Simulation summary

When K2TlCl3(001) surface (Immm) (6.7 Å thin film) is calculated with r2SCAN+D3(BJ)-ATM, the electron affinity is 1.04 eV.
We ran DFT-PBEsol on lithia(001) surface (Pnma) (11.7 Å thin film) and found that its electron affinity is 1.08 eV.